DFT results

Compound, Space group, Case, Method, Result
Co₃MoW₂, #25, +2.4% equibiaxial strain in (010), r2SCAN, atomic volume 13.1 Å³ per atom
C6H8N3O5Re, P-1, -, LDA, formation enthalpy -0.80 eV atom⁻¹
NiPt₂Nb, #139, with the lattice vectors of HfPt₂Ni, PBEsol, magnetization M 0.00 μ_B/atom
SnMnTl₄F₁₂, #166, +0.5% equibiaxial strain in (0001), r2SCAN, ε_zz (z normal to the (0001) plane) -0.614 %